| crystal | symmetry | system | measured | theory | remark | result |
|---|---|---|---|---|---|---|
| Cd₃Zn₃S₅Se | P3m1, no. 156 | substitutional Bi on the S site (BiS) (site 3 of 5), 1 out of 15 | - | PBE+D3(BJ) | doubtful: the moment doesn't fit the electron count, so bands are partly filled on this k-mesh | net spin magnetisation per cell 0.753 Bohr magnetons; highest spin magnetic moment among all atomic sites 0.154 Bohr magnetons |
| Sb₄SeTe₅ | P1̄, no. 2 | neutral Se on the Te site (SeTe) (site 1 of 3), 30-atom simulation cell, with respect to the elemental phases | - | LDA | doubtful: it includes the strain energy of another functional's geometry | defect formation energy -0.1 eV |
| Na₃BiSe₄ | I4̄3m, no. 217 | neutral Bi vacancy (VBi), periodic cell with 32 atoms | - | GGA-PBEsol | - | calculated largest E_g near the Fermi energy 0.650 eV; calculated gap between the highest occupied and lowest unoccupied levels 0.000 eV |
| In₂NAs | R3m, no. 160 | - | - | LDA | - | DOS within ~0.4 eV of E_F 0.194 states/eV per atom |
| rock-salt AgCl | Fm3̄m, no. 225 | substitutional Mn on the Ag site (MnAg), 1 out of 16 | undoped AgCl (Fm-3m): band gap = 3.29 eV (indirect) | r²SCAN | doubtful: the moment doesn't fit the electron count, so bands are partly filled on this k-mesh | calculated largest E_g near the Fermi energy 1.428 eV; calculated gap between the highest occupied and lowest unoccupied levels 0.000 eV |
| GeSnO₄ | Cmmm, no. 65 | - | - | GGA-PBEsol | - | average volume per atom 11 Å3/atom |
| galena (PbS) | - | (110)-oriented surface, slab thickness = 4.2 Å | PbS (Fm-3m): electron affinity = 4.6 eV (300 K) | SCAN | - | electron affinity (EA) 3.1 eV |
| α-quartz BeF₂ | P3₁21, no. 152 | substitutional Ga on the Be site (GaBe), 1 out of 9 | - | GGA-PBE | doubtful | ΔV/V (per-atom volumes) 8.141 % |
| B2 RuAl | Pm-3m | neutral Al vacancy, 32-atom cell, Ru-rich | - | GGA-PBE | - | defect formation energy 3.0 eV |
| In₃Ga₃Te₅Se | Pm, no. 6 | - | - | SevenNet-l3i5 (machine-learned potential) | - | bulk modulus B 39 GPa |
| ZrTiN₂ (010) | C2/m, no. 12 | slab thickness = 4.7 Å | - | GGA-PBEsol | - | work function φ 3.1 eV |
| SnSi3C4 | P3m1 | - | - | HSE06 | - | calculated minimum direct band gap 3.552 eV |
| ZnGeAs2 | R3m | - | ZnGeAs2 (I-42d): density = 5.26 g/cm³ (298 K, pycnometry) | GGA-PBEsol | - | unit-cell edge length a 4.013 angstrom; c lattice constant 19.43 angstrom; density ρ 5.291 g/cm^3; mean distance to the closest neighbouring atom 2.416 angstrom; minimum distance between any two atoms 2.380 angstrom |
| LaH₃ (110) | Fm3̄m, no. 225 | slab thickness = 11.7 Å | - | r²SCAN | - | electron affinity (EA) 1.6 eV |
| L10 CoPt | P4/mmm | (110) surface, 9.4 Å film | - | GGA-PBEsol | - | total magnetic moment per atom 1.2 Bohr magnetons per atom |
| Sn2S3Se | P3m1 | - | - | r²SCANh | - | calculated largest E_g near the Fermi energy 1.396 eV; calculated gap between the highest occupied and lowest unoccupied levels 1.396 eV |
| Mg₂CdZn₃O₆ | P3m1, no. 156 | substitutional Ga on the Cd site (GaCd), 1 out of 4 | - | PET-OMat-S (machine-learned potential) | - | energy of substitution -0.1 eV |
| Si3GeSn2 | Imm2 | (100) surface, 8.2 Å film, hydrogen-capped | - | HSE06@PBE | - | electron affinity (EA) 3.3 eV |
| LuTaO₄ (001) | P2/c, no. 13 | slab thickness = 5.2 Å | - | GGA-PBE | - | electron affinity (EA) 3.5 eV |
| MgTe | - | slab cut parallel to the (101̄0) plane, thickness ≈ 12 Å, S substituted for the outermost Te | - | HSE06@PBE | - | calculated minimum direct band gap 3.156 eV |
| Hg2SSe | P3m1 | (11-20) surface, 6.4 Å film | - | GGA-PBEsol | - | electron affinity (EA) 4.5 eV |
| YInB₂N₄ (010) | Cm, no. 8 | slab thickness = 7.2 Å | - | GGA-PBE | - | surface energy γ 0.0 J m-2 |
| Cs₂MnH₆ | Fm3̄m, no. 225 | - | - | GGA-PBE | - | bulk modulus B 11 GPa |
| GdYGe₂ | Amm2, no. 38 | - | - | GGA-PBEsol | - | total magnetic moment per atom 1.8 Bohr magnetons per atom |